wurtzite AlN with Sc on 8.33% of the cation sites (stress-free, one quasi-random Al44Sc4N48 cell, uniform polarization reversal through the layered hexagonal structure) was studied in DFT (PBEsol) (remark: the same calculation in r2SCAN+rVV10 missed its lab check; real films switch at far lower fields), where its intrinsic switching field from the maximum slope of the energy path, forward equals 22.1 MV/cm and its homogeneous-switching coercive field from the path's steepest slope, backward equals 22.1 MV/cm.
Within r2SCAN+rVV10, polar orthorhombic (Pca21) Hf0.5Zr0.5O2 with Ga on 12.5% of the cation sites and Ta on 12.5% of the cation sites (stress-free, one quasi-random Hf12Zr12Ga4Ta4O64 cell, uniform polarization reversal with the polar and spacer layers swapping roles) (remark: this method missed its lab check; another path to the same state is lower; real films switch at far lower fields) is found to have an intrinsic switching field from the maximum slope of the energy path, forward of 6.5 MV/cm and a homogeneous-switching coercive field from the path's steepest slope, backward of 5.6 MV/cm.